First-principles data

| Compound | Case | Theory | Remark | Atoms-in-molecules (AIM) charge on the Ta undergoing attack [e] | Bader charge of the leaving nitrogen [e] | Bader charge q of the Cl from the incoming molecule [e] | net atomic charge of the transferred H from Bader analysis [e] |
|---|---|---|---|---|---|---|---|
| a-Ta3N5 | reaction Ta-N + HCl → Ta-Cl + H-N of one molecule with one Ta-N bond, reaction product at a typical 2.12 Å bond, attacked Ta 6-fold coordinated by N, leaving N bound to 4 Ta at 88°, 99° and 171° to the bond | r2SCAN+rVV10 | a learned potential made the glass; other bonds change too; the molecule splits at another bond first; the attacked bond doesn't fully break | 2.56 | -1.51 | -0.63 | 0.39 |